Calculations on C on O's site next to Ga on In's site in bixbyite In2O3 in Ia-3 (charge +3, spin 1/2, on the In site with 6 O at a mean 2.19 Å, about C1 symmetry, nucleus: In with 5 O at 2.08 to 2.19 Å, 4.11 Å from the atom with the most spin) with PBEsol on HSE06 geometries (remark: probably depends on the cell's size) yield a quadrupolar coupling constant CQ of ¹¹⁵In of -177 MHz and a Voronoi spin population of the atom of 0.040 electrons.